First-principles data

According to r²SCAN, NaBa2PuO6 in P21/c (remark: or more) has a largest principal value of the conduction-band effective mass tensor of 50 m_e.